formula  space group  system  method  remark  result  expt.
Fe4Ni3  P-1  neutral Ni vacancy (site 2 of 3), 28-atom cell  r2SCAN+rVV10  -  D(E) averaged from about 0.4 eV below to about 0.4 eV above E_F 0.700 states/eV per atom; spin polarization near the Fermi level -60.50 %; total magnetization of the cell 53.57 μB; max. atomic spin moment m_s 3.012 μB  -
Ti₃SiO  Cmcm, orthorhombic  F on the O site, 1/6 substitution  r2SCAN  -  energy of substitution 2.2 eV  -
Nb₅Ge  Cmmm, orthorhombic  neutral Nb vacancy (site 1 of 3), Ge-rich case, periodic cell with 24 atoms  HSE06  doubtful: it includes the strain energy of another functional's geometry  ΔE_f 1.8 eV  -
NaCl-type manganese mononitride  -  F on the N site, 1/16 substitution  LDA  not the ground state; doubtful: it includes the strain energy of another functional's geometry  energy of substitution -0.8 eV  -
HgCd₂SSe₂  P3m1, trigonal  Sb on the Se site (next to 1 Cd and 3 Hg), 1/8 substitution  PBEsol  doubtful: the moment doesn't fit the electron count, so bands are partly filled on this k-mesh  total magnetization of the cell 0.667 μB; max. atomic spin moment m_s 0.143 μB  -
TaCoSr₂O₆  Fm3̄m, cubic  Mn on the Co site, 1/4 substitution  r2SCAN  doubtful: the cells may be in different spin or electronic states, so their differences needn't come from the stated change  computed HOMO-LUMO gap 0.000 eV  -
Pt₃Ba(101̄0) surface  R3̄m, rhombohedral  thickness t = 5.2 Å  LDA  -  D(E) averaged from about 0.2 eV below to about 0.2 eV above E_F 0.879 states/eV per atom  -
SnAu₅  C2/m, monoclinic  -  r2SCAN  -  enthalpy of formation 0.0 eV atom⁻¹  SnAu5 (ζ′, hcp, R32): formation enthalpy -34.8 kJ/mol, or -0.0601 eV/atom
Co₃V  Pm3̄m, cubic  As on the vanadium site, 1/8 substitution  LDA  -  D(E) averaged from about 0.4 eV below to about 0.4 eV above E_F 1.055 states/eV per atom  -
Ca2La2Ru  P4/mmm  neutral Ca-on-La antisite, 30-atom cell  r2SCAN  -  average outward displacement of the defect's nearest neighbors 0.248 Å; max. displacement of host atoms 0.248 Å  -
Sn₂Pb₅S₇(001) surface  P1̄, triclinic  thickness t = 9.2 Å  PBEsol  -  valence band maximum below the vacuum level 4.6 eV  -
Ge3As2P  C2/m  -  PET-OMat-S+D3(BJ) (machine-learned potential)  doubtful: it relaxed to a cell whose proportions differ from the given one's by over 8%  K_0 42 GPa  -
Zr4ZnGa  P4/mcc  neutral Zr vacancy, 24-atom cell, from the pure elements  LDA  doubtful: it includes the strain energy of another functional's geometry  ΔE_f 3.6 eV  -
In₃PdRh₂Mg₃  P6̄2m, hexagonal  neutral In vacancy, 27-atom supercell, elemental reference states  SevenNet-0 (machine-learned potential)  -  ΔE_f 1.5 eV  -
In₂Zn₂O₅(112̄0) surface  R3m, rhombohedral  thickness t = 6.9 Å  HSE06  -  γ_surf 0.9 J/m^2  -
In₄Au₄Te₇Se  Cm, monoclinic  -  GAM  -  computed bandgap 0.9 eV  -
Ga₃In₃As₄Sb₂  Pm, monoclinic  Se on the As site (site 4 of 4), 1/8 substitution  r2SCAN  doubtful  energy of substitution 0.1 eV  -
Ba2BiSb3  C2/m  -  rev-vdW-DF2  -  computed bandgap 0.0 eV  -
GaMo₆Si  Pm3̄, cubic  In on the Si site, 1/4 substitution  HSE06  -  D(E) averaged from about 0.4 eV below to about 0.4 eV above E_F 0.392 states/eV per atom  -
Sr3AgIn  Cmcm  (001) surface, 8.5 Å film  r2SCAN  -  computed bandgap 0.0 eV  -
LaMg₂As₂  -  film with its surfaces parallel to the (101̄1) planes, around 10 Å in thickness, indices relative to the ordered structure's axes, outermost As exchanged for Sb  r2SCAN-L  -  D(E) averaged from about 0.2 eV below to about 0.2 eV above E_F 0.499 states/eV per atom  -
PbSn₃Au₂Sr₃  Cm, monoclinic  -  PBEsol  -  K_0 47 GPa  -
Al₂GaAsSb₂  Cm, monoclinic  neutral Ga on the As site, 36-atom supercell, elemental reference states  PBEsol  -  ΔE_f 2.2 eV  -
Sc2Co3Cu3Au  Cm  -  MACE-MPA-0 (machine-learned potential)  -  Γ-point frequency of the computational cell's topmost phonon branch 247.2 cm⁻¹  -
Co₂Fe₂Mn₃(112̄0) surface  R3m, rhombohedral  thickness t = 6.0 Å  r2SCAN  doubtful  workfunction 4.1 eV  -
Zn2GaNO2  Cmc21  (100) surface, 9.6 Å film  r2SCAN+D4  -  electron affinity (EA) 3.8 eV  -
Al₅Ru₆Ti(010) surface  Cmmm, orthorhombic  thickness t = 6.3 Å  r2SCAN  -  D(E) averaged from about 0.2 eV below to about 0.2 eV above E_F 0.825 states/eV per atom  -
YHfSb  P4/nmm  neutral Y-on-Hf antisite, 24-atom cell, from the pure elements  PBEsol  -  ΔE_f 0.1 eV  -
Ti₂ZnMgO₆  R3, rhombohedral  -  r2SCAN  -  volume 10 Å³ per atom  -
Ga₂AgSe₄  P4̄2m, tetragonal  Cd on the Ag site, 1/4 substitution  PBEsol  -  D(E) averaged from about 0.4 eV below to about 0.4 eV above E_F 0.383 states/eV per atom  -
Mo₄W₂Ta₃  P3̄m1, trigonal  neutral Mo vacancy (next to 1 Mo, 4 Ta and 3 W), 36-atom supercell, elemental reference states  HSE06  doubtful: it includes the strain energy of another functional's geometry  ΔE_f 4.5 eV  -
PdNiCu2  R-3m  (10-10) surface, 6.7 Å film  PBEsol  -  computed bandgap 0.0 eV  -